Computed values

When LaNiSb (space group F-43m) (at 300 K) is calculated with DFT-r2SCAN, the phonon thermal conductivity is 1.5 W/m·K, the isotope-pure lattice thermal conductivity (LTC) is 1.5 W/m·K, the lattice contribution to the thermal conductivity with 100 nm grains is 1.4 W/m·K, the lattice thermal diffusivity (D_lat) is 0.90 mm²/s, the constant-volume volumetric heat capacity ρc_v is 1.68 MJ/(m³ K) and the mode-heat-capacity-weighted average anharmonic linewidth as a percentage of frequency is 6.3. When WMoTe3Se (space group P-6m2) (at a temperature of 600 K) is calculated with r2SCAN+rVV10, the κL along a is 15 W/m·K, the lattice thermal conductivity κl in the b direction is 15 W/m·K and the κ_lat (c axis) is 0.70 W/m·K.